Relaxed structures from a DFT study of C on As's site at the Al core of the 30° Shockley partial in AlAs (F-43m)

They can include metastable forms and reference structures, such as a clean host or a free molecule. Learned potentials proposed many of the starting structures, and made any amorphous part.

The defect in the dipole's cell (Al288As287C, charge +1), relaxed in r2SCAN:
576
Lattice="21.4726 -19.6914 0.9582 20.3661 19.6914 -0.876 0 0 16.0645" pbc="T T T"
As 12.51 9.431 -0.375
Al 28.774 10.224 -0.322
Al 14.84 10.264 -0.265
As 14.857 12.74 -0.257
As 17.214 6.149 -0.203
As 24.186 6.131 -0.171
Al 19.539 6.956 -0.169
Al 26.494 6.951 -0.224
As 19.511 9.413 -0.187
As 26.466 9.404 -0.235
Al 21.832 10.225 -0.181
Al 17.202 13.521 -0.164
Al 24.147 13.498 -0.18
As 21.945 2.855 -0.085
Al 17.285 3.693 -0.133
Al 24.252 3.676 -0.106
As 21.833 12.683 -0.149
As 17.269 15.979 -0.079
As 24.169 15.957 -0.105
Al 19.599 16.811 -0.055
Al 15.24 0.419 0.042
Al 22.08 0.4 0.038
As 12.995 -0.461 0.127
Al 26.908 -2.874 0.244
Al 13.017 -2.925 0.28
As 29.339 -6.959 0.392
As 31.693 -3.617 0.397
Al 10.746 -6.313 0.461
Al 31.667 -6.097 0.487
As 10.78 -3.9 0.468
As 8.405 -7.025 0.587
Al 6.102 -2.904 0.707
Al 34.046 -2.807 0.817
As 6.143 -0.43 0.845
Al 3.901 0.441 0.948
As 41.214 -0.413 1.031
As 34.186 -0.353 1.064
Al 38.896 0.417 1.07
As 4.231 2.884 1.202
Al 6.592 3.684 1.271
Al 34.553 3.709 1.411
As 6.651 6.145 1.373
As 34.59 6.167 1.489
As 32.238 3 1.627
Al 8.997 6.933 1.556
Al 29.959 6.992 1.645
Al 11.344 10.264 1.615
As 11.438 2.821 1.666
As 13.704 6.146 1.71
As 29.945 9.438 1.666
As 9.593 -0.616 1.757
Al 13.762 3.685 1.787
Al 27.721 3.682 1.841
As 20.706 6.136 1.847
As 27.665 6.139 1.772
Al 23.023 6.949 1.838
Al 16.033 6.97 1.788
As 16.012 9.435 1.757
As 22.992 9.406 1.823
Al 18.345 10.236 1.817
Al 25.306 10.219 1.782
As 18.357 12.697 1.846
As 25.298 12.675 1.812
As 18.458 2.867 1.899
As 25.423 2.854 1.903
Al 20.776 3.679 1.912
Al 20.682 13.514 1.866
As 20.733 15.975 1.947
Al 23.053 16.804 1.928
As 30.079 -0.446 1.973
Al 25.572 0.4 2.028
As 16.312 -0.412 2.105
As 23.267 -0.424 2.052
Al 11.784 0.405 2.054
Al 18.616 0.413 2.062
As 18.736 -16.82 2.18
Al 21.058 -15.993 2.152
As 21.136 -13.533 2.238
As 21.082 -3.693 2.186
Al 16.442 -2.87 2.212
Al 23.399 -2.88 2.193
Al 16.526 -12.699 2.292
Al 23.46 -12.713 2.251
As 23.487 -10.252 2.282
As 16.531 -10.243 2.325
Al 18.845 -9.426 2.281
Al 25.815 -9.439 2.328
As 18.824 -6.967 2.267
As 25.809 -6.977 2.302
Al 14.184 -6.167 2.349
Al 21.14 -6.151 2.252
As 14.143 -3.707 2.308
As 28.095 -3.7 2.288
Al 30.418 -2.854 2.328
Al 32.227 0.64 2.266
Al 28.136 -6.16 2.376
Al 9.565 -3.019 2.394
As 30.494 -10.28 2.473
Al 11.897 -9.453 2.461
As 11.883 -7.006 2.493
As 32.837 -6.948 2.524
Al 7.242 -6.212 2.608
Al 35.178 -6.148 2.72
As 7.254 -3.76 2.665
Al 7.489 0.412 2.736
As 35.231 -3.685 2.807
Al 37.586 -2.885 2.894
As 2.815 -0.422 2.958
Al 0.518 0.419 3.002
As 37.788 -0.429 3.08
Al 35.492 0.385 3.116
As 7.813 2.822 3.266
As 35.657 2.855 3.407
Al 33.443 6.982 3.519
Al 10.184 3.591 3.607
As 10.178 6.075 3.594
As 12.51 9.419 3.646
Al 31.144 3.822 3.663
As 31.11 6.25 3.653
Al 12.508 6.942 3.698
Al 28.783 10.237 3.691
As 14.943 2.862 3.836
As 28.892 2.858 3.837
As 17.205 6.148 3.815
As 24.194 6.134 3.843
Al 19.534 6.956 3.848
Al 26.503 6.958 3.784
As 19.51 9.416 3.829
As 26.474 9.413 3.779
Al 14.843 10.242 3.762
Al 21.832 10.231 3.834
As 14.863 12.707 3.784
Al 24.159 13.511 3.835
As 21.953 2.857 3.929
Al 17.274 3.686 3.887
Al 24.258 3.677 3.904
As 21.84 12.693 3.865
Al 17.198 13.513 3.859
As 17.252 15.973 3.946
As 24.211 15.976 3.909
Al 28.999 0.387 4.012
Al 19.583 16.803 3.969
As 19.807 -0.417 4.064
As 26.703 -0.427 4.074
Al 15.088 0.413 4.08
Al 22.107 0.403 4.052
As 22.208 -16.813 4.155
Al 17.595 -15.995 4.206
Al 24.542 -15.987 4.172
As 17.612 -3.696 4.216
As 24.577 -3.7 4.223
Al 19.919 -2.873 4.186
As 12.75 -0.427 4.191
As 17.667 -13.532 4.287
As 24.621 -13.527 4.262
Al 19.983 -12.708 4.255
Al 26.956 -12.713 4.329
As 20.001 -10.247 4.287
As 26.993 -10.247 4.349
Al 15.38 -9.432 4.345
Al 22.321 -9.43 4.286
As 15.358 -6.978 4.339
As 22.307 -6.969 4.27
Al 17.666 -6.153 4.278
Al 24.631 -6.159 4.297
Al 12.96 -2.883 4.301
Al 26.897 -2.878 4.262
As 13.076 -10.266 4.431
As 29.344 -6.953 4.406
As 31.705 -3.593 4.4
Al 29.328 -9.431 4.456
Al 10.693 -6.152 4.486
Al 31.672 -6.086 4.498
As 10.648 -3.661 4.499
As 8.398 -7.001 4.603
Al 6.17 -2.903 4.719
Al 34.083 -2.852 4.823
As 6.413 -0.434 4.814
Al 4.065 0.411 4.939
Al 32.3 0.659 4.875
As 41.202 -0.424 5.075
Al 38.914 0.418 5.127
As 34.441 -0.438 5.212
As 4.254 2.868 5.209
Al 6.605 3.673 5.27
Al 34.576 3.755 5.446
As 6.658 6.138 5.378
As 34.602 6.198 5.515
As 32.289 2.993 5.639
Al 9 6.934 5.566
Al 11.343 10.268 5.63
As 11.395 2.791 5.707
As 13.692 6.127 5.734
Al 29.953 7.016 5.675
As 29.942 9.455 5.691
Al 13.739 3.66 5.814
Al 27.714 3.691 5.823
As 27.663 6.147 5.787
Al 23.025 6.948 5.849
Al 16.025 6.96 5.811
As 16.009 9.427 5.788
As 22.991 9.404 5.836
Al 18.343 10.233 5.835
Al 25.306 10.214 5.796
As 25.294 12.668 5.831
As 18.464 2.867 5.91
As 25.419 2.857 5.921
Al 20.781 3.679 5.925
As 20.709 6.135 5.86
As 18.358 12.694 5.867
Al 20.683 13.514 5.882
Al 23.056 16.81 5.933
As 30.309 -0.359 6.018
Al 18.631 0.412 6.047
As 20.735 15.975 5.961
As 16.332 -0.419 6.059
As 23.254 -0.424 6.089
Al 25.552 0.403 6.064
As 18.739 -16.815 6.203
Al 21.06 -15.986 6.175
As 21.083 -3.691 6.21
Al 16.443 -2.876 6.212
Al 23.4 -2.879 6.215
As 21.137 -13.526 6.256
Al 16.542 -12.687 6.312
Al 23.46 -12.701 6.269
As 16.537 -10.233 6.348
As 23.491 -10.24 6.298
Al 18.851 -9.42 6.302
Al 25.821 -9.427 6.346
As 18.825 -6.962 6.291
As 25.821 -6.962 6.318
Al 14.19 -6.173 6.347
Al 21.142 -6.149 6.274
As 14.145 -3.715 6.285
As 28.128 -3.672 6.296
Al 30.453 -2.805 6.338
Al 11.656 0.391 6.273
Al 11.903 -9.465 6.44
As 11.888 -7.017 6.439
Al 28.152 -6.14 6.389
As 30.494 -10.279 6.487
As 32.836 -6.943 6.539
Al 7.238 -6.226 6.637
Al 9.537 -3.014 6.63
As 7.232 -3.778 6.718
Al 35.18 -6.159 6.753
As 35.228 -3.697 6.848
Al 37.583 -2.889 6.93
As 2.838 -0.413 6.921
Al 0.531 0.418 7.006
Al 7.36 0.438 6.954
As 37.804 -0.433 7.151
Al 35.537 0.431 7.246
As 9.536 -0.607 7.251
As 7.776 2.859 7.301
As 35.677 2.885 7.441
Al 33.445 6.999 7.543
Al 10.162 3.612 7.637
Al 31.118 3.786 7.628
As 10.171 6.093 7.612
As 31.123 6.221 7.664
Al 12.505 6.953 7.715
As 12.51 9.432 7.664
Al 28.775 10.223 7.719
As 14.966 2.862 7.848
As 28.865 2.892 7.847
As 17.214 6.15 7.83
Al 26.497 6.951 7.802
As 19.511 9.413 7.844
As 26.466 9.403 7.797
Al 21.832 10.225 7.848
Al 14.842 10.26 7.79
As 14.858 12.733 7.829
As 21.948 2.856 7.948
Al 17.284 3.694 7.898
Al 24.255 3.677 7.921
As 24.188 6.132 7.861
Al 19.539 6.956 7.861
As 21.833 12.683 7.88
Al 17.202 13.519 7.881
Al 24.147 13.498 7.851
As 24.169 15.957 7.925
Al 29.049 0.449 7.966
As 17.264 15.978 7.974
Al 19.597 16.81 7.991
As 19.773 -0.412 8.09
As 26.764 -0.417 8.076
Al 15.239 0.419 8.074
Al 22.085 0.402 8.08
As 22.213 -16.814 8.173
Al 17.621 -15.987 8.239
Al 24.549 -15.988 8.181
As 17.595 -3.688 8.235
As 24.597 -3.689 8.239
Al 19.906 -2.869 8.204
As 12.994 -0.461 8.159
As 17.676 -13.526 8.309
As 24.624 -13.527 8.271
Al 19.991 -12.703 8.275
Al 26.961 -12.72 8.34
As 20.009 -10.242 8.305
Al 22.329 -9.424 8.305
As 22.318 -6.963 8.287
Al 17.656 -6.147 8.296
Al 24.642 -6.15 8.313
Al 13.017 -2.925 8.311
Al 26.923 -2.873 8.273
As 26.995 -10.251 8.364
Al 15.372 -9.425 8.364
As 15.343 -6.968 8.36
As 29.342 -6.952 8.423
As 31.689 -3.6 8.421
As 13.058 -10.239 8.453
Al 29.329 -9.431 8.472
Al 10.747 -6.313 8.492
Al 31.67 -6.09 8.517
As 10.78 -3.901 8.499
As 8.406 -7.025 8.623
Al 6.101 -2.904 8.738
Al 34.052 -2.872 8.859
As 6.143 -0.43 8.877
Al 3.902 0.443 8.983
As 41.22 -0.416 9.111
Al 38.905 0.412 9.197
As 4.232 2.886 9.234
As 34.34 -0.427 9.257
Al 6.593 3.688 9.303
As 6.653 6.151 9.406
Al 32.252 0.656 9.519
Al 34.611 3.729 9.498
As 34.598 6.177 9.535
As 32.271 3.033 9.648
Al 8.999 6.942 9.589
Al 11.347 10.283 9.65
As 11.439 2.821 9.698
As 13.705 6.145 9.744
Al 29.964 6.986 9.698
As 29.947 9.433 9.712
As 9.593 -0.616 9.784
Al 13.762 3.685 9.819
As 27.664 6.15 9.808
Al 16.035 6.966 9.825
As 16.017 9.429 9.802
Al 25.306 10.219 9.813
As 25.299 12.674 9.843
As 18.457 2.865 9.929
As 25.421 2.857 9.938
Al 20.775 3.68 9.942
Al 27.708 3.698 9.859
As 20.706 6.136 9.878
Al 23.022 6.951 9.867
As 22.992 9.407 9.853
Al 18.349 10.233 9.851
As 18.364 12.691 9.883
Al 20.687 13.508 9.9
As 20.74 15.968 9.982
Al 23.058 16.802 9.962
As 16.309 -0.413 10.137
As 23.286 -0.419 10.094
As 30.186 -0.405 10.065
Al 11.784 0.405 10.086
Al 18.613 0.412 10.093
Al 25.596 0.405 10.077
As 18.742 -16.819 10.24
Al 21.065 -15.99 10.2
As 21.089 -3.689 10.219
Al 16.441 -2.871 10.244
Al 23.407 -2.876 10.227
As 21.14 -13.529 10.276
Al 16.54 -12.695 10.333
Al 23.465 -12.707 10.286
As 23.495 -10.244 10.316
Al 18.849 -9.422 10.316
As 18.827 -6.964 10.301
As 25.825 -6.961 10.336
Al 21.144 -6.147 10.286
As 14.142 -3.708 10.34
As 28.13 -3.672 10.321
As 16.535 -10.24 10.36
Al 25.824 -9.426 10.362
Al 14.184 -6.168 10.38
Al 28.156 -6.139 10.411
Al 9.565 -3.018 10.425
Al 30.473 -2.858 10.399
As 30.499 -10.267 10.506
Al 11.898 -9.456 10.489
As 11.883 -7.008 10.524
As 32.843 -6.921 10.56
Al 7.242 -6.211 10.641
As 7.254 -3.759 10.696
Al 35.168 -6.084 10.793
Al 7.494 0.414 10.765
As 35.194 -3.6 10.928
Al 37.568 -2.872 10.942
As 2.832 -0.424 10.999
Al 0.54 0.418 11.055
As 37.656 -0.41 11.174
As 7.816 2.825 11.296
As 35.64 2.817 11.505
Al 35.299 0.321 11.585
Al 10.186 3.594 11.639
As 10.181 6.08 11.625
Al 33.445 6.987 11.559
Al 31.122 3.748 11.718
As 31.13 6.188 11.693
Al 12.509 6.948 11.729
As 12.512 9.427 11.677
Al 28.781 10.239 11.728
As 17.208 6.141 11.848
Al 26.496 6.962 11.819
As 26.471 9.416 11.812
Al 14.842 10.255 11.796
As 14.864 12.726 11.822
As 14.943 2.86 11.867
As 28.86 2.884 11.877
Al 17.274 3.682 11.919
Al 24.251 3.682 11.936
As 24.189 6.137 11.874
Al 19.536 6.953 11.88
As 19.514 9.412 11.861
Al 21.835 10.228 11.866
As 21.846 12.689 11.898
Al 17.204 13.517 11.891
Al 24.163 13.509 11.868
As 24.217 15.973 11.941
As 21.948 2.858 11.959
As 17.256 15.972 11.977
Al 19.587 16.797 12
As 19.803 -0.418 12.094
As 26.771 -0.419 12.115
Al 15.085 0.411 12.112
Al 22.102 0.404 12.08
Al 29.061 0.449 12.089
As 22.22 -16.813 12.196
Al 24.551 -15.981 12.208
As 17.611 -3.697 12.248
Al 19.918 -2.874 12.217
As 12.747 -0.428 12.223
Al 17.588 -16.018 12.27
As 17.66 -13.547 12.329
As 24.628 -13.52 12.296
Al 19.978 -12.714 12.291
As 20 -10.25 12.321
Al 22.323 -9.428 12.319
As 22.312 -6.966 12.302
Al 17.665 -6.154 12.31
Al 24.638 -6.153 12.329
As 24.591 -3.691 12.256
Al 12.958 -2.883 12.332
Al 26.917 -2.877 12.297
Al 26.963 -12.701 12.362
As 27.005 -10.232 12.382
Al 15.378 -9.434 12.379
As 15.356 -6.98 12.372
As 29.373 -6.917 12.44
As 13.07 -10.264 12.464
Al 29.342 -9.404 12.489
Al 10.691 -6.152 12.517
Al 31.708 -6.021 12.535
As 10.646 -3.661 12.53
As 31.789 -3.508 12.453
As 8.397 -7 12.636
Al 6.174 -2.901 12.751
As 6.429 -0.434 12.846
Al 34.125 -2.405 12.927
Al 4.085 0.412 12.971
As 41.194 -0.43 13.107
C 34.306 -0.381 13.204
Al 38.894 0.394 13.161
As 4.263 2.869 13.241
Al 6.612 3.677 13.301
As 6.663 6.143 13.409
Al 34.593 3.787 13.511
Al 32.602 0.477 13.594
As 34.587 6.22 13.561
Al 9.004 6.941 13.596
As 11.396 2.791 13.739
As 32.319 2.902 13.67
Al 29.957 6.993 13.708
As 29.943 9.438 13.717
Al 11.348 10.282 13.658
Al 13.739 3.66 13.845
As 13.693 6.127 13.764
As 27.658 6.153 13.82
Al 16.026 6.957 13.84
As 16.013 9.422 13.811
Al 25.304 10.215 13.831
As 18.463 2.865 13.943
As 25.406 2.857 13.949
Al 27.693 3.703 13.883
As 20.707 6.135 13.894
Al 23.023 6.948 13.884
As 22.991 9.404 13.871
Al 18.346 10.23 13.866
As 18.364 12.69 13.895
As 25.294 12.668 13.865
Al 20.688 13.509 13.913
Al 20.779 3.679 13.958
As 20.743 15.97 13.989
Al 23.061 16.807 13.963
As 16.329 -0.42 14.09
As 23.252 -0.425 14.107
As 30.352 -0.39 14.08
Al 18.627 0.411 14.077
Al 25.55 0.402 14.085
As 18.747 -16.836 14.248
Al 21.061 -15.988 14.21
As 21.083 -3.692 14.24
Al 16.441 -2.877 14.243
Al 23.399 -2.879 14.244
As 21.135 -13.529 14.29
Al 23.459 -12.702 14.301
As 23.492 -10.241 14.33
Al 18.847 -9.422 14.334
As 18.824 -6.964 14.322
Al 21.141 -6.15 14.304
As 14.143 -3.716 14.317
As 28.126 -3.673 14.337
Al 11.657 0.391 14.306
Al 16.537 -12.688 14.351
As 16.533 -10.234 14.381
Al 25.822 -9.426 14.378
As 25.824 -6.962 14.35
Al 14.187 -6.174 14.38
Al 28.156 -6.141 14.423
Al 30.462 -2.85 14.384
As 30.5 -10.269 14.517
Al 11.897 -9.462 14.473
As 11.885 -7.015 14.47
As 32.839 -6.925 14.568
Al 7.237 -6.223 14.669
Al 9.537 -3.014 14.664
Al 35.161 -6.08 14.752
As 7.232 -3.776 14.751
As 35.205 -3.595 14.842
As 2.852 -0.416 14.944
Al 35.293 0.283 14.923
Al 37.578 -2.874 14.95
Al 0.549 0.417 15.018
Al 7.364 0.439 14.989
As 37.665 -0.417 15.123
As 9.538 -0.607 15.288
As 7.778 2.859 15.333
As 35.64 2.776 15.441
As 10.172 6.093 15.642
Al 33.428 7.009 15.587
Al 10.164 3.613 15.668
Al 31.123 3.73 15.691
As 31.122 6.182 15.684
Al 12.506 6.952 15.744
As 14.966 2.862 15.88
As 28.853 2.876 15.873
Al 29.031 0.433 16.017
As 19.769 -0.414 16.117
As 26.738 -0.421 16.084
As 22.222 -16.816 16.201
Al 24.555 -15.988 16.211
Al 19.904 -2.871 16.234
Al 17.568 -16.022 16.254
As 17.659 -13.552 16.338
As 24.625 -13.528 16.302
Al 19.974 -12.717 16.306
As 20.001 -10.253 16.336
Al 22.321 -9.432 16.336
As 22.311 -6.971 16.317
Al 24.636 -6.156 16.344
Al 17.654 -6.149 16.328
As 17.593 -3.69 16.266
As 24.586 -3.696 16.269
Al 26.962 -12.722 16.371
As 26.994 -10.255 16.395
Al 15.367 -9.425 16.397
As 15.341 -6.968 16.391
As 13.049 -10.231 16.486
Al 29.327 -9.435 16.504
